DFT results

With r²SCAN, we obtain for NdEr3S6 (P21/m) (at 300 K) a frequency ω at which the normalized cumulative κ_L reaches 50% of 43 cm-1 and a frequency ω at which the normalized cumulative κ_L reaches 90% of 101 cm-1.